Simulation summary

r2SCAN+rVV10 on rev-vdW-DF2 geometries run on bare Ir(111), ordered monolayer of the phosphonic acid C12H11O3P (R-PO(OH)2 → RPO3H* + ½ H2, R = biphenyl-4-yl) (remark: not checked against measurements; a thicker slab probably binds a little more strongly; a small difference, which magnifies errors) finished: differential reaction energy per molecule from 3.93 to 4.49 molecules/nm² (negative = favorable) = -1.0 eV, differential reaction energy per molecule from 4.49 to 5.24 molecules/nm² (negative = favorable) = -1.8 eV
HSE06 run on diamond cubic Si in Fd-3m, Au(Si)–Ga(Si), charge 0, spin 1, about C3v symmetry, nucleus: Si with 4 Si at 2.35 to 2.36 Å, 7.72 Å from the atom with the most spin, mean of 6 alike (remark: the ground state is unsure) finished: site spin magnetisation (Voronoi-cell integration) = 0.013 electrons, s contribution to the site's PAW-sphere spin magnetisation = 0.001 electrons, p-orbital spin population in the atom's PAW sphere = 0.005 electrons, d-projected spin magnetization within the atom's PAW sphere = 0.001 electrons
PBEsol + Landauer transport run on Mn at the Σ7 (321)[-111] symmetric tilt grain boundary in bcc Mo, substituting for Mo, 2.69 solute atoms per nm² (remark: the same calculation in r2SCAN missed its lab check on pure metals' clean boundaries; the solute changed the boundary's structure; the functionals differ widely on the added resistance; what a magnetic solute adds depends strongly on the functional; the functionals differ on the solute's moment; may not be converged) finished: RA_↑ = 1.58 fΩ m², specific resistance for spin-down electrons = 1.50 fΩ m²
r²SCAN run on Ta2AlC in P63/mmc, Cl migration by the interstitial mechanism, at the highest saddle for diffusion in three dimensions, Cl next to 3 Ta, host C displaced off the lattice sites (remark: rough, from a coarse k-mesh) finished: defect relaxation volume = 22.6 Å³
HSE06 on r2SCAN geometries run on amorphous 3:1:1 indium-gallium-zinc oxide, O atom (neighbours Ga at 1.85 Å (which has 5 O), Zn at 2.06 Å (5 O), In at 2.11 Å (4 O), In at 2.20 Å (6 O); 3.53 Å from the defect) at an O vacancy holding one H (charge 0; as H on metal; the missing O was bonded to 3 In; nearest metals In at 2.0 Å, In at 2.1 Å, In at 2.1 Å, Ga at 3.5 Å and In at 3.8 Å) (remark: a learned potential made the glass; it may ionize in a larger cell; this form is never the stable one in HSE06) finished: atomic s spin population ρs in the PAW sphere = 0.013 electrons, p-orbital spin population in the atom's PAW sphere = 0.075 electrons
ωB97M-V//r2SCAN+rVV10 run on fluorinated m-ZrO2(-111), F areal density 18.0 × 10¹⁴ cm⁻², reaction Zr* + 4 F* + 2 SiCl4(g) → Zr vacancy + ZrF2Cl2(g) + 2 SiFCl3(g) at a top Zr atom (originally bonded to 6 F; already out on the surface, 6.4 Å from its lattice site), rebuilt surface structure, A_cell = 1.33 nm² (remark: r2SCAN+rVV10 missed its lab check on which materials etch; the surface has many rebuilt forms, and lower ones may exist; the surface is metastable, as it has a lower form) finished: energy change of the overall reaction per etched atom = 1.93 eV
r²SCAN run on amorphous-phase Ga2O3, O atom (bonded to 3 Ga; 2.79 Å from the defect) at interstitial H (charge +1; as a hydroxyl; nearest metals Ga at 2.3 Å, Ga at 2.3 Å, Ga at 2.5 Å, Ga at 2.5 Å and Ga at 3.1 Å) (remark: not checked against measurements; a learned potential made the glass; without the cell's charged background, about 0.2 eV higher per unit of positive charge; with the core hole its sign may differ) finished: O 1s XPS binding energy shift (initial-state approximation) referenced to the mean of all O sites in the defect-free film = -0.11 eV, initial-state O 1s core-level shift (CLS) from the same atom's binding energy in the pristine structure = -0.15 eV
r2SCAN+rVV10 run on (Sr, Nb)-codoped t-HfO2 (P42/nmc) with dopants on 6.25% and 12.5% of cation sites, respectively, fully relaxed, single Hf26Nb4Sr2O64 SQS (remark: the tetragonal cell is distorted, and is tetragonal only on average) finished: mean Born charge of niobium = 6.15 e, mean Born charge of hafnium = 5.26 e, mean Born charge of strontium = 2.59 e, mean Born charge of oxygen = -2.60 e
r2SCAN+rVV10 on r2SCAN geometries run on α-quartz SiO2(0001) with 9.7 geminal silanols per nm², after adding 2.8 HCl per nm², one impact of a neutral 25 eV Ar atom, incident along the normal, on a line that passes 1.88 Å from Cl 2.1 Å above the top and 0.48 Å from H 0.6 Å above the top, slab at 0 K (remark: not checked against measurements; one trajectory, not a mean; too near zero to tell its sign) finished: permanent energy change of the relaxed substrate and any sputtered or scattered species at rest, referenced to the unbombarded substrate and free projectile = 0.77 eV
r2SCAN on HSE06 geometries run on beta-Si3N4, vanadium atom occupying a silicon lattice site, charge -2, spin 3/2, about Cs symmetry, nucleus: Si with 4 N at 1.63 to 1.76 Å, 2.95 Å from the atom with the most spin, mean of 2 alike (remark: the isotropic part lacks core polarization) finished: Fermi-contact hyperfine coupling a for silicon-29 = -9.43 MHz, axial component b of the ²⁹Si hyperfine tensor (A∥ = a + 2b) = 0.73 MHz
r²SCAN run on polar orthorhombic HfO2 in Pca21, N(O), q = +1, 3-coordinate O site, point group C1 finished: nitrogen–oxygen bond distance in the defect center = 1.552 Å, total spin magnetic moment = 0 μ_B
HSE06 run on Si vacancy near the interface of SiO2 on Si(001) under 1.5% biaxial tension, 2.1 Å into Si from interface 1, 4-fold Si-coordinated site (remark: one site in one model; the defect moves or rebonds away from this site; includes a wider rearrangement of the stack; its rebonding leaves an atom further out short of a bond; this method missed its lab check) finished: effective correlation energy U_eff at charge state 0 = 0.57 eV
r²SCAN run on amorphous 1:3:6 indium-gallium-zinc oxide, O atom (bonded to 2 In and 2 Zn; 3.19 Å from the defect) at an O vacancy with one H 2.4 Å away (charge -1; as H on metal; the missing O was bonded to 2 In, 1 Ga and 1 Zn; the metals nearest to the vacant site are In at 1.7 Å, Ga at 1.9 Å, Zn at 2.3 Å, In at 2.6 Å and Zn at 3.4 Å) (remark: not checked against measurements; a learned potential made the glass; it may ionize in a larger cell; metals trap two of the electrons, and in HSE06 such forms are almost never as stable as charge +1; without the cell's charged background, about 0.2 eV higher per unit of positive charge; with the core hole its sign may differ) finished: O 1s XPS binding energy shift (initial-state approximation) referenced to the mean of all O sites in the defect-free film = 0.30 eV, initial-state O 1s core-level shift (CLS) from the same atom's binding energy in the pristine structure = 0.00 eV
r²SCAN run on face-centered cubic Au, interstitial carbon diffusion, path: the lowest for long-range travel finished: migration barrier Em = 0.54 eV
HSE06 run on a-Al2O3-coated a-In3GaZn2O8, O atom (bonded to 3 Al at 1.77 to 1.94 Å; 2.4 Å from the defect's centre; 4.5 Å into the amorphous Al2O3 from the interface) at an O vacancy (charge +2; 3.3 Å into the amorphous Al2O3 from the interface) in a stack (remark: one small model of the interface; includes a wider rearrangement of the stack) finished: ground-state IAO charge of O = -0.89 e
RPBE on rescaled r2SCAN geometries run on Ta in Im-3m, freestanding 2.96-nm-thick (111)-oriented thin film, 31-layer slab at 300 K, current in the [1-21] direction (remark: not checked against measurements; functionals differ widely on its moments) finished: conductance per unit width in the ballistic limit (Fermi energy shifted by -0.2 eV) = 35.4 G₀/nm, conductance per unit width in the ballistic limit (Fermi energy shifted by -0.1 eV) = 31.7 G₀/nm, conductance per unit width in the ballistic limit (Fermi energy shifted by +0.1 eV) = 29.1 G₀/nm, conductance per unit width in the ballistic limit (Fermi energy shifted by +0.2 eV) = 26.1 G₀/nm
r²SCAN run on C in Fd-3m, Sn substituting for C at the 90° Shockley partial, Burgers vector 1/6⟨112⟩, line along ⟨110⟩, glide plane (111), core structure: glide set, with the double-period reconstruction, one defect per 10.1 Å of line (remark: this method missed its lab check in Si; the core shifts or is rebuilt, so it depends on the defects' spacing) finished: Eb to the dislocation (Eb > 0 attractive), EF − E_VBM = 0.01 eV = 5.06 eV, Eb to the dislocation (Eb > 0 attractive), EF − E_VBM = 3.88 eV = 6.26 eV
r2SCAN on PBEsol geometries run on NiAl in Pm-3m, random distribution of Zn on the Al sublattice, 11.8 defects per 100 lattice sites, i.e. 24% of the Al sublattice finished: approximate Ni share of the projected DOS at the Fermi level = 90 %, approximate Al share of the projected DOS at the Fermi level = 6 %, approximate Zn share of the projected DOS at the Fermi level = 4 %
HSE06 ΔSCF on r2SCAN+rVV10 geometries run on pristine (-111) facet of m-ZrO2, C atom (bonded to 3 H and C; one of 4 alike) of intact adsorbed SiH2(NEt2)2, surface coverage 0.75 nm⁻² (remark: its lab check passed, but had no case like this) finished: EB(C 1s) (adsorbate-free surface E_vac = 0, calibrated to one experimental line) = 289.78 eV
HISS run on interstitial H near the interface of Si3N4 on the polar faces of Al0.25Ga0.75N, N-face Al0.25Ga0.75N(000-1)/a-Si3N4 interface 2, 0.1 Å inside the Si3N4, first shell of 1 N for defect charge +1 and 1 Si for -1 (remark: one site in one model; includes a wider rearrangement of the stack; the H stays a proton, with its electrons on the stack's own atoms; its depth differs with its charge; the same calculation in HSE06 missed its lab check) finished: effective correlation energy U_eff at charge state 0 = -3.33 eV
HSE06 run on an O dangling bond (backed by one Si) with added F near the interface of SiO2 on the polar faces of 4H-SiC, 3.3 Å into the amorphous SiO2 from interface 1, the Si face, (0001), of 4H-SiC against SiO2 (remark: one site in one model; the passivant doesn't stay bonded at the defect; the defect moves or rebonds away from this site; its depth differs with its charge; this method missed its lab check) finished: A_iso(C-13) at the site of maximum spin density, q = -1 = 90.3 MHz
r²SCAN run on wurtzite GaN in P63mc, Mg(Ga)–F(i), charge 0, atom: F with 1 N at 1.51 Å and 1 Mg at 1.86 Å, part of the defect finished: ground-state Bader charge of F = -0.54 e
r²SCAN run on Si0.75Ge0.25(001)/SiO2 interface with Si0.75Ge0.25 pseudomorphically strained to Si, Si dangling bond (backed by two Si and one Ge, a model of the Pb1 centre) near the interface, 1.0 Å into the Si0.75Ge0.25 from interface 1, total charge 0, reaction: Si• + H2S → Si-SH + H (remark: one path at one site in one model; an end point may not be fully relaxed; the end is hardly a minimum; not checked against measurements) finished: final-state energy on the reaction path, measured from the unreacted neutral dangling bond and isolated H2S = 1.77 eV
r²SCAN run on Ni2Al3 in P-3m1, one F atom captured by the Ni monovacancy, Ni vacancy creation plus F insertion beside 2 Al, chemical potentials set by F2 gas and pure nickel (remark: not checked against measurements) finished: energy of solution ΔE_sol (ZPE not included) = -1.53 eV, dissolution energy including zero-point vibrational energy = -1.51 eV